Simulation summary

Calculations on t-ZrO2 (shear strain of +1.5% between the [100] and [001] directions) with DD-RSH-CAM+SOC yield a calculated band-gap energy of 6.8 eV. In experiments on unstrained ZrO2 (tetragonal, P42/nmc), the band gap is 5.78 eV (direct).
Calculations on YAgCu (I4mm) with PBEsol yield a K0 of 90 GPa.
Calculations on Ba2TlSbO6 (I4/m) with r²SCAN yield a mean atomic volume of 15 A^3/atom.
Calculations on tetragonal ordered ScAl0.5Ga0.5 (P4/mmm, tetragonal) with PET-OMAD-S (machine-learned potential) yield a mean atomic volume of 18 A^3/atom.
Calculations on orthorhombic Ba2Bi3 (Immm, orthorhombic) with HSE06 yield an enthalpy of formation of -0.9 eV atom⁻¹.
With PBEsol, we obtain for orthorhombic Ni2CuAl3 (Cmmm, orthorhombic) a density of states within about 0.2 eV of the Fermi energy of 0.272 states/eV per atom, a G_VRH of 70.24 GPa, a polycrystalline Young's modulus (Hill) of 183.9 GPa, a Voigt-Reuss-Hill Poisson ratio ν_VRH of 0.309, a longitudinal sound speed in the polycrystalline material of 6.502 km s⁻¹ and a polycrystalline shear wave velocity of 3.419 km s⁻¹.
Calculations on MoAs2 (C2/m) (+1.6% biaxial strain in the (001) plane) with LDA yield a calculated band-gap energy of 0.0 eV. In experiments on unstrained MoAs2 (C2/m), the band gap is 0 eV (a metal, no gap).
Calculations on orthorhombic In4PAsSb2 (Pmm2, orthorhombic) ((001) biaxial strain, ε = +0.5%) with PBEsol yield a lowest ω_opt(Γ) (< 0 if imaginary) of 33.72 cm-1.